PBE predicts that ordered Mg7Al0.5Ga0.5 in #187 has a N(E) within ~0.4 eV of EF of 0.399 states/eV per atom.
PBEsol gives ordered Sn0.5Ge0.5 in #51 a N(E) within ~0.4 eV of EF of 0.123 states/eV per atom.
r²SCAN gives HfNiSi2 in Pmm2 a N(E) within ~0.4 eV of EF of 0.367 states/eV per atom.
PBE predicts that Sr2HfFeO6 (strontium hafnium iron oxide) in #225 (NM calculation) (remark: doubtful) has a N(E) within ~0.4 eV of EF of 0.620 states/eV per atom.
PBE gives BaSr2Nb3O9 in P4/mmm (remark: doubtful) a N(E) within ~0.4 eV of EF of 0.238 states/eV per atom.
optB86b-vdW gives TiMoP in Pmn21 (-1.2% biaxial strain in the (001) plane) a N(E) within ~0.4 eV of EF of 0.576 states/eV per atom.
PBE gives Nb3MoCo8 in P-4m2 a N(E) within ~0.4 eV of EF of 1.609 states/eV per atom, a spin polarization near the Fermi level of -10.04 % and a max. atomic spin moment ms of 0.488 Bohr magnetons.
PBE gives ZrMoSe5 in Pm (at 2.5 GPa) (remark: doubtful: the cells may differ in a second way, such as a distortion that only some of them made, so their differences needn't come from the stated change) a N(E) within ~0.4 eV of EF of 0.474 states/eV per atom.
PBEsol predicts that intermetallic Pt2NiAg2Cu7 in #47 ((001) biaxial strain, ε = -3.6%) has a N(E) within ~0.4 eV of EF of 0.447 states/eV per atom, a strain-induced change in total energy of 20.88 meV atom⁻¹ and a direction-averaged in-plane stress σip (positive for tension) of -7.799 GPa.
r²SCAN predicts that TiNbTa2Si8 in C222 has a N(E) within ~0.4 eV of EF of 0.295 states/eV per atom.
LDA (VWN) gives InVTe4 in P21/m (spins ferromagnetic) a N(E) within ~0.4 eV of EF of 0.667 states/eV per atom, a spin polarization near the Fermi level of 20.75 % and a max. atomic spin moment ms of 1.303 Bohr magnetons.
LDA predicts that HgCr2S4 in Fd-3m (-3% uniaxial strain along [001], other dimensions held) has a N(E) within ~0.4 eV of EF of 0.128 states/eV per atom, a spin polarization near the Fermi level of 26.51 % and a max. atomic spin moment ms of 2.937 Bohr magnetons. Experimentally, unstrained HgCr2S4 (Fd-3m) has an ordered moment of 2.71 μB (for Cr, 4.2 K).